Calculated properties

Ca₂PdGa₃ (P6₃/mmc, no. 194) by DFT (r2SCAN) => average volume per atom 19 A^3/atom
Cu₂Ag₇ (I4/mmm, no. 139) by DFT (r2SCAN) => average volume per atom 16 A^3/atom
CsK₂ZnH₅ (I4/mcm, no. 140) by DFT (r2SCAN) => average volume per atom 19 A^3/atom
C10H15AuClOP (P-1) by r²SCAN+rVV10 => average volume per atom 10 A^3/atom
La₂Pd₃PtAs₄ (P-4m2, no. 115) by DFT (r2SCAN) => average volume per atom 20 A^3/atom
K2Ti(OH)6 (R-3) by r²SCAN+rVV10 => average volume per atom 11 A^3/atom
Ag₂GaAl₂ (R-3m, no. 166) by DFT (r2SCAN) => average volume per atom 17 A^3/atom
CuMnV₄O₁₂ (C2, no. 5) by r²SCAN+U => average volume per atom 13 A^3/atom
VPd₁₅Zn₄ (P4/mmm, no. 123) by DFT (r2SCAN) => average volume per atom 15 A^3/atom
NbCr₂Pt₈ (Immm, no. 71) by DFT (r2SCAN) => average volume per atom 16 A^3/atom
Au2NiAl (P4mm) by DFT (r2SCAN) => average volume per atom 15 A^3/atom
ZnGaAl₄ (Cmcm, no. 63) by DFT (r2SCAN) => average volume per atom 17 A^3/atom
CsKMnF₄ (I4mm, no. 107) by r²SCAN+U => average volume per atom 18 A^3/atom
Gd₂W₂O₉ (P-1, no. 2) by DFT (r2SCAN) => average volume per atom 13 A^3/atom
Er₂(CO₃)₃ (I2₁3, no. 199) by DFT (r2SCAN) => average volume per atom 13 A^3/atom
K₂InPuO₆ (Fm-3m, no. 225) by DFT (r2SCAN) => average volume per atom 14 A^3/atom